First-principles data

| compound | system | theory | remark | intrinsic-atomic-orbital (IAO) charge of As (ground state) [e] |
|---|---|---|---|---|
| HfO₂-covered GaAs(110) | As atom (bonded to 3 Ga at 2.42 to 2.46 Å; 0.0 Å from the defect's centre; 0.7 Å into the GaAs from the interface) at an As dangling bond (backed by three Ga) (charge -1; 0.7 Å into the GaAs from the interface) in a stack | HSE06 hybrid DFT | one small model of the interface | -0.27 |